First-principles data

beta-quartz SiO2 by G0W0 with the Bethe-Salpeter equation (from r2SCAN) -> lowest direct excitonic transition energy from G₀W₀ and the Bethe–Salpeter equation 8.55 eV, calculated exciton binding energy included in the optical gap 1.14 eV
CaLaThB3N6 in P-1 by G0W0 with the Bethe-Salpeter equation (from r2SCAN) -> lowest direct excitonic transition energy from G₀W₀ and the Bethe–Salpeter equation 3.53 eV
LuMoO4F in P21/c by G0W0 with the Bethe-Salpeter equation (from r2SCAN) -> lowest direct excitonic transition energy from G₀W₀ and the Bethe–Salpeter equation 4.53 eV, calculated exciton binding energy included in the optical gap 1.95 eV
W2O5I2 in C2/c by G0W0 with the Wannier-Mott model (from r2SCAN) (remark: with the binding by the Wannier-Mott model) -> lowest direct excitonic transition energy from G₀W₀ and the Bethe–Salpeter equation 1.01 eV
Si2O3F2 in P321 by G0W0 with the Bethe-Salpeter equation (from r2SCAN) -> lowest direct excitonic transition energy from G₀W₀ and the Bethe–Salpeter equation 9.32 eV, calculated exciton binding energy included in the optical gap 1.73 eV
SrB4O7 in P41212 by G0W0 with the Bethe-Salpeter equation (from r2SCAN) -> lowest direct excitonic transition energy from G₀W₀ and the Bethe–Salpeter equation 10.04 eV, calculated exciton binding energy included in the optical gap 1.05 eV
InGaS3 in Cmc21 by G0W0 with the Wannier-Mott model (from r2SCAN) (remark: with the binding by the Wannier-Mott model) -> lowest direct excitonic transition energy from G₀W₀ and the Bethe–Salpeter equation 3.09 eV